1. Hf2Ir (Fd-3m, no. 227), Sc_Hf (6-fold site), 1 in 16: DFT-PBEsol energy of substitution 0.07 eV
2. AgGeAsO5 (C2/c, no. 15), neutral V_Ge, 32-atom cell: DD-RSH-CAM (remark: doubtful) computed largest energy gap near the Fermi level 3.441 eV
3. Hf2WCr3 (R-3m, no. 166): DFT-r2SCAN density of electronic states g(E) within roughly 0.4 eV on either side of the Fermi level 0.591 states/eV per atom
4. InVO4 (Cmcm), Se substituting for V, 1 in 6: r2SCANh computed largest energy gap near the Fermi level 1.782 eV, computed occupied-unoccupied gap 1.782 eV, net spin magnetic moment per cell 1 μ_B, largest local magnetic moment (spin contribution) 0.257 μ_B
5. FeP4 (C2221), (001) surface, 10.9 Å film: DFT (LDA) work function φ 5.51 eV
6. LaAgCu, (110)-cut slab, about 8 Å thick (on the ordered crystal's own axes): DFT-PBEsol work function φ 2.47 eV
7. BaPtPd2Ga4 (R-3m, no. 166), In_Ga (13-fold site), 1 in 16: DFT-PBEsol energy of substitution 0.34 eV
8. NbRh, (101) film, about 11 Å thick, with Ta for the outermost Nb: optB86b-vdW computed VBM–CBM gap 0.00 eV
9. In3Ga5Se6S2 (Pm, no. 6): HSE06+D3(BJ) computed largest energy gap near the Fermi level 1.597 eV, computed occupied-unoccupied gap 1.597 eV
10. Co3Ni3Cu4 (P3m1, no. 156), Zn_Ni (next to 6 Co and 6 Ni), 16.7% Zn: DFT-HSE06 density of electronic states g(E) within roughly 0.4 eV on either side of the Fermi level 0.316 states/eV per atom, near-EF spin polarization -26.91 %, net spin magnetic moment per cell 16.2 μ_B, largest local magnetic moment (spin contribution) 2.173 μ_B
11. LaNiGe (P6_3/mmc, no. 194), (11-20)-oriented surface, 8.2 Å film: DFT-r2SCAN work function φ 3.69 eV
12. Y3ScIr4 (P4/mmm, no. 123), neutral O_i, 32-atom cell: DFT-PBEsol density of electronic states g(E) within roughly 0.4 eV on either side of the Fermi level 0.390 states/eV per atom
13. NbNi9Cu2 (P4/mmm, no. 123), Mo_Nb, 1 in 4: DFT-PBEsol density of electronic states g(E) within roughly 0.4 eV on either side of the Fermi level 1.175 states/eV per atom, near-EF spin polarization -34.22 %, net spin magnetic moment per cell 10.68 μ_B, largest local magnetic moment (spin contribution) 0.559 μ_B
14. Ga3Al2P4Sb (Imm2, no. 44), (010)-oriented surface, 4.0 Å film: DFT-PBEsol E_surf 0.67 J/m²
15. La3Rh2 (R-3, no. 148), neutral V_La (14-fold site), 30-atom cell: DFT-HSE06 density of electronic states g(E) within roughly 0.4 eV on either side of the Fermi level 0.576 states/eV per atom
16. CaCu2Al (R3m), (11-20) surface, 8.3 Å film: rev-vdW-DF2 work function φ 3.90 eV